DFT results

rhenium-doped 2H-MoS$_{2}$ (P63/mmc) at a doping level of 7.7×10²⁰ atoms/cm³ (4.17% Mo-site substitution) (layered bulk crystal, periodic neutral dopants, pristine r2SCAN+rVV10 cell, no SOC) was studied in LAK on r2SCAN+rVV10 geometries (remark: not checked against measurements), where its mean position above E$_{v}$ of the Re d level in the conduction band equals 1.35 eV, its lower edge of the Re d level in the conduction band relative to the VBM equals 1.22 eV, its highest energy of the Re d manifold in the CB relative to the VB edge equals 1.47 eV, its occupied fraction of the conduction-band rhenium d level equals 0.0 % and its Re site-projected character of the CB-resonant Re d state equals 28 %. Within harmonic transition-state theory on RPBE//rev-vdW-DF2, the reaction cyclo[CH2CH2CH2CH2CH2]* → cyclo[CH2CH2CH2CH2CH]* + H* on Si/Ti-terminated C54-TiSi2(131) (axes a < b < c) is found to have a log10 of the reverse reaction rate per site in s⁻¹ at unit coverages and 300 °C of 10.2 and a log10 γ at 300 °C, γ = reaction probability per gas-surface collision of -12.8. Within HSE, W replacing Zn in orthorhombic ordered Mg$_{0.5}$Zn$_{0.5}$O in Pmc2$_{1}$, #26 (ordered phase of the alloy) is found to have an emission linewidth at 300 K for hole capture by the +2 charge state of 0.73 eV. Within optB88-vdW//rev-vdW-DF2, the splitting of Al(CH$_{3}$)$_{2}$Cl* into Al(CH$_{3}$)Cl* and CH$_{3}$* on the aluminum-terminated (110) face of Al$_{3}$Ta already carrying 5.7 adsorbed iodine atoms per square nanometer (in-plane cell area 1.4 nm²) (remark: the same calculation in rev-vdW-DF2 missed its lab check on clean surfaces' barriers; the surface itself rearranges; the saddle is mainly another motion than the bond's breaking; the clean surface's value is doubtful; it binds differently on the clean surface) is found to have a transition-state destabilisation relative to the clean surface, both energies referenced to the gas (positive = less stable) of 0.21 eV. An O atom (bonded to 1 Ga and 2 Zn at 1.80 to 1.97 Å) in amorphous oxide of Ga and Zn in the atomic ratio 1:2 (melt-quench model no. 6, without defects) was studied in LAK on r2SCAN geometries (remark: such values missed their lab check; a learned potential made the glass), where its ¹⁷O quadrupolar coupling constant C_Q equals 4.47 MHz. A Ca–Mn defect pair ($\mathrm{Ca_{Ga}}$–$\mathrm{Mn_{Ga}}$) in alpha-GaN (charge 0, spin 3/2, about Cs symmetry, nucleus: Ga with 4 N at 1.93 to 1.95 Å, 3.23 Å from the atom with the most spin, mean of 2 alike) was studied in PBEsol on HSE06 geometries (remark: the isotropic part lacks core polarization), where its A$_{iso}$(⁶⁹Ga) equals 27.1 MHz and its axial hyperfine coupling constant b of ⁶⁹Ga (with A∥ = a + 2b) equals 2.01 MHz. Within optB86b-vdW on r2SCAN geometries, Sn diffusion by exchange with a vacancy in cubic ZrC in Fm-3m, #225 (C-site substitutional–vacancy pair, vacancy also on the C site) (remark: not checked against measurements; activation energies built on it missed their lab check) is found to have a migration barrier in all three dimensions of 3.17 eV and a highest saddle-point energy for solute jumps, relative to the most stable solute–vacancy pair of 2.51 eV. Within HSE06 ΔSCF on r2SCAN+rVV10 geometries, an F atom (bonded to H, and to Hf of the surface; donating an H bond to F) of intact adsorbed HF on amorphous HfO2 with 6.7 F per nm² (coverage 0.84 per nm²) (remark: not checked against measurements; one small patch, and a learned potential made the glass; the surface is metastable, as it has a lower form; at best metastable, as a reacted form is lower; a bond of the surface opens) is found to have a F 1s binding energy minus that of F bonded to H in gaseous HF of -1.42 eV. The reaction O-Sn(NMe2)3* + H2 → O-SnH(NMe2)2* + HNMe2 (co-reactant's ligand exchange; following O-H* + Sn(NMe2)4 → O-Sn(NMe2)3* + HNMe2; the grafted Sn is bonded to one O of the surface) on α-cristobalite SiO2(101) with 4.9 single silanols per nm² (1.63 nm² cell) was studied in r2SCAN+rVV10, where its post-reaction HOMO level of the slab relative to E$_{vac}$ (any gaseous by-product removed) equals -5.69 eV, its lowest unoccupied energy level of the product slab with respect to vacuum, without any gaseous by-product equals -1.32 eV and its change in outward dipole moment per cell from the pre-reaction to the post-reaction surface (any gaseous product removed) equals -0.02 e Å. Within TASK, O vacancy with 2 added H atoms near the monoclinic HfO$_{2}$(001)/amorphous SiO$_{2}$ interface (defect depth 5.9 Å from interface 1, host m-HfO$_{2}$) (remark: one site in one model; shallow levels aren't counted; the passivant doesn't stay bonded at the defect; its depth differs with its charge) is found to have a thermodynamically stable charge state at E$_{F}$ = E$_{VBM}$ of monoclinic HfO$_{2}$ of 4 e and a charge state of lowest formation energy, Fermi level at the CBM of monoclinic HfO$_{2}$ of -4 e. The Pd interstitial in cubic Sc$_{2}$O$_{3}$ in Ia-3, #206 was studied in HSE (remark: a lower state may be missing; less sure for a partly filled d or f shell; the host's gap may be too narrow; this method missed its lab check), where its charge-state transition level (2+/+) referenced to the VBM equals 2.28 eV, its charge-state transition level (2+/+) under the CBM equals 3.43 eV, its charge-state transition level (+/0) referenced to the VBM equals 2.98 eV and its charge-state transition level (+/0) under the CBM equals 2.73 eV. the metathesis reaction Ga(C$_{2}$H$_{5}$)$_{3}$ + SiCl(CH$_{3}$)$_{3}$ → Ga(C$_{2}$H$_{5}$)$_{2}$Cl + Si(CH$_{2}$CH$_{3}$)(CH$_{3}$)$_{3}$ in the gas phase was studied in ωB97X-D3(BJ), where its first reactant's reacting Ga–C bond length equals 1.98 Å, its Mayer bond order of the reacting Ga-C bond in the first reactant equals 1.01, its Ga Hirshfeld charge (first reactant) equals 0.50 e, its length of the reacting Si–Cl bond in the second reactant equals 2.08 Å, its Mayer bond order of the reacting Si-Cl bond in the second reactant equals 1.09 and its Si Hirshfeld charge (reactant 2) equals 0.39 e.